Compound  Symmetry  System  Theory  Remark  Result
Cu$_{3}$O$_{4}$  P2$_{1}$/c  -  r2SCAN+U  -  largest atomic moment 0.61 μB; magnetisation 0.00 T; lead of parallel spins over the best other order -15.1 meV per magnetic atom
NbS$_{2}$ (niobium disulphide)  C2/m  -  r2SCAN+rVV10  -  spin polarisation of the current, negative for the minority spin 0.00 %; root-mean-square Fermi velocity 3.67 10⁵ m/s; lowest plasma frequency of any direction 1.32 eV; resistivity times mean free path 23.2 10⁻¹⁶ Ω m²; resistivity times mean free path, along the best axis 11.8 10⁻¹⁶ Ω m²; resistivity times mean free path, along the worst axis 91.1 10⁻¹⁶ Ω m²
ZnCrSe2  P-4m2  -  HSEsol  the magnetic order is undecided  largest atomic moment 3.55 μB; magnetisation 0.51 T; lead of parallel spins over the best other order 25 meV per magnetic atom
GaIn$_{2}$Pb$_{5}$Tl$_{2}$  P4/mmm  -  DFT-PBEsol  -  shear modulus 9 GPa; Young's modulus 25 GPa
marcasite-type ruthenium diantimonide  -  -  phonons at Γ and the response to a field (r2SCAN)  -  static permittivity, as AMSET was given it 34.2; polar phonon's effective energy 29 meV
Cd$_{3}$Se$_{4}$TeZn$_{2}$  Imm2  -  an optimally tuned hybrid with spin-orbit coupling  -  calculated band gap 1.66 eV
Fe$_{4}$YZr  F$\bar{4}$3m  -  DFT-r2SCAN  -  volume 15.8 Å³/atom
Au$_{3}$PdSc$_{2}$  P4mm  -  DFT-r2SCAN  -  density 12.14 g/cm³; energy above competing phases 7 meV/atom; cohesive energy 4.61 eV/atom; states at Fermi level 0.43 per eV per atom
CdInMg$_{5}$NaO$_{8}$  Immm  -  r2SCANh  -  calculated least direct gap 4.28 eV; density 4.95 g/cm³; energy above competing phases 90 meV/atom
CuZnAuSiTe4  I-4  (110) surface  DFT-r2SCAN  may be polar  surface energy 0.30 J/m2
C$_{3}$NbW$_{3}$  Pm$\bar{3}$m  -  DFT-PBEsol  -  formation energy -0.12 eV/atom
Cr5B3  I4/mcm  -  phonons alone in r2SCAN, at 300 K  -  mean free path of electrons at 300 K in r2SCAN, with any correction for spin-orbit coupling 3.2 nm; phonon-limited resistivity at 300 K in r2SCAN, with any correction for spin-orbit coupling 26.53 μΩ cm
Be$_{5}$H$_{2}$Se$_{4}$  I$\bar{4}$  temperature: 300, grain: 20  DFT-HSE06  -  lattice thermal conductivity in its best direction at 300 K by the Boltzmann equation in HSE06 30.36 W/(m K); mean lattice thermal conductivity with one isotope of each element at 300 K by the Boltzmann equation in HSE06 34.65 W/(m K); share of the heat-carrying phonons' scattering that is by four-phonon collisions at 300 K by the Boltzmann equation in HSE06 3.4 %; free path beyond which half of the heat is carried at 300 K by the Boltzmann equation in HSE06 254.1 nm; lattice thermal conductivity along a at 300 K by the Boltzmann equation in HSE06 30.36 W/(m K); lattice thermal conductivity along b at 300 K by the Boltzmann equation in HSE06 30.36 W/(m K)
Cr$_{11}$Cs$_{2}$Rb$_{8}$Te$_{16}$  Cm  -  DFT-r2SCAN  -  volume 36.5 Å³/atom
B$_{2}$Nb$_{2}$Ta  P4/mbm  -  r2SCAN, from the Fermi surface  -  mean plasma frequency 4.61 eV
Al$_{3}$Ge$_{3}$Y  R$\bar{3}$  (10$\bar{1}$1) surface  DFT-r2SCAN  -  work function 4.30 eV
Ba$_{2}$GaN$_{2}$  I4/mmm  start: r²SCAN  G0W0@r2SCAN  -  quasiparticle weight Z at the Fermi level by G0W0 from r2SCAN 0.65; narrowing of the bands at the Fermi level by G0W0 from r2SCAN -1 %; occupied bandwidth by G0W0 from r2SCAN 0.78 eV
NSn$_{2}$Th  P4/nmm  -  r2SCAN+rVV10, from the Fermi surface  -  mean plasma frequency 3.82 eV
Cd2InAsS2  Cmc21  -  r2SCAN+rVV10  -  magnetic moment 0.00 μB/atom
AgBiO$_{6}$Ti$_{2}$  Pmc2$_{1}$  -  optB86b-vdW  -  magnetic moment 0.00 μB/atom
CdIInTe  R3m  temperature: 300  Boltzmann equation in PET-MAD, on a structure that the potential relaxed and DFT didn't  -  mean width of the phonons, as a share of their frequency, at 300 K by the Boltzmann equation in a learned potential 10.20 %
GaKSb$_{4}$  Pnma  -  DFT-HSE06  -  formation energy -0.30 eV/atom
ReSc$_{2}$Tc$_{3}$  P6$_{3}$/mmc  -  DFT-r2SCAN  -  density 9.36 g/cm³; energy above competing phases 6 meV/atom; cohesive energy 6.06 eV/atom; states at Fermi level 0.94 per eV per atom
BOs$_{2}$  P6$_{3}$/mmc  -  DFT-r2SCAN  -  magnetic moment 0.00 μB/atom